Computed values

According to r2SCAN, Ti-doped Σ19 (116)[1-10] symmetric tilt grain boundary in bcc Mo (solute replacing Mo at 2.7 Å from the GB plane, coverage of 1 atom per 0.61 nm²) (remark: this method missed its lab check) has a segregation energy from substitutional solution in bulk molybdenum (negative when the solute is bound) of 0.14 eV.